First-principles data

compound, space group, case, method, remark, result
NbCr3, Immm, -, RPA@r2SCAN, -, formation energy per atom 0.09 eV per atom
Pb3Ge5, Amm2, (010) plane strained biaxially by +1.5%, DFT-PBEsol, -, softest optical mode frequency at q = 0 (negative if unstable) 19.60 cm^-1
CSi2Ge3, Imm2, -, DFT-PBEsol, -, softest optical mode frequency at q = 0 (negative if unstable) 87.90 cm^-1
Cs3RbAuI2Cl, Pm, -, r2SCAN+D4, -, V/N 49.2 Å³/atom
SrMg6Y, P4/mmm, -, DFT-r2SCAN, -, density of states within about 0.2 eV of the Fermi energy 0.748 states/eV per atom
La2PtCuC, P4/mmm, -, HISS, -, calculated VBM–CBM gap 0.00 eV
CdSeO4, Pmn21, -, DFT-r2SCAN, without LO-TO splitting, highest optical phonon frequency at Γ 896 cm^-1
LuRhPtAu, Pmmm, -, DFT-PBEsol, -, density of states within about 0.2 eV of the Fermi energy 0.789 states/eV per atom; Fermi-surface average of vF 3.334 10⁵ m/s; G_VRH 82.64 GPa; Young's modulus (Voigt–Reuss–Hill average) 215.7 GPa; Poisson's ratio (Voigt–Reuss–Hill average) 0.305; polycrystalline longitudinal sound velocity 4.179 km s⁻¹